Crystal & Symmetry & Case & Theory & Remark & ΔH$_f$ [eV/atom] \\
\hline
YC (yttrium monocarbide) & Fm$\bar{3}$m & - & SOGGA11 & - & -0.20 \\
TaHf$_2$Se$_6$ & C2/m & - & r²SCAN+D3(BJ) & - & -1.30 \\
YIrGe$_2$ & Cmcm & - & DFT-PBEsol & - & -0.77 \\
CrPt$_5$ & P4/mmm & - & MS1 & doubtful & -0.13 \\
Co$_3$Al$_2$Si & P4/mmm & ferromagnetic order & DFT-r2SCAN & - & -0.52 \\
Ga$_3$AlNP$_3$ & Amm2 & - & DFT-PBEsol & - & -0.39 \\
Fe$_4$TiSi$_3$ & P4/mmm & - & DFT (LDA) & doubtful: it includes the strain energy of another functional's geometry & -0.79 \\
Ag4CuAuNb2Te8 & I-4m2 & - & DFT-r2SCAN & - & -0.32 \\
Zr$_4$RhGa & P4/mcc & - & N12 & doubtful: it includes the strain energy of another functional's geometry & -0.55 \\
Zr$_4$InCdC$_2$ & P$\bar{6}$m2 & - & DFT-r2SCAN & - & -0.77 \\
ScSeCl$_7$ & P1 & - & PET-MAD-S 1.6+D3(BJ) (machine-learned potential) & - & -1.31 \\
PdAu & Imma & - & DFT-r2SCAN & - & -0.08 \\
LaBiTe & P4/nmm & - & vdW-DF-cx & - & -1.27 \\
Pd$_4$Te$_3$SeI$_8$ & Cm & - & rev-vdW-DF2 & - & -0.45 \\
Mg2Cu3Si & R-3m & - & PET-OMat-S (machine-learned potential) & - & -0.22 \\
Pd$_8$SbP$_2$ & C2/m & - & optPBE-vdW & - & -0.40 \\
HfFeH & Pmma & - & SOGGA & doubtful: it includes the strain energy of another functional's geometry & -0.38 \\
C12H10Cl2ZnN2O4 & P-1 & - & r²SCAN+rVV10 & doubtful: it includes the strain energy of another functional's geometry & -0.46 \\
Cs$_3$AlF$_6$ (tricesium hexafluoroaluminate) & I4/mmm & - & DFT-HSE06 & - & -3.21 \\
Mg$_3$Cu$_4$Sn & I4/mmm & - & DFT-PBEsol & - & -0.07 \\
ZrFeRhIn & F$\bar{4}$3m & - & MACE-MPA-0 (machine-learned potential) & - & -0.38 \\
Na5PO4Te & P4/nmm & - & MACE-MPA-0 (machine-learned potential) & - & -1.93 \\
CsGeSbI$_6$ & P$\bar{3}$1c & - & DFT-r2SCAN & - & -0.82 \\
SrPbZr$_3$O$_8$ & Cm & - & DFT-HSE06 & - & -3.08 \\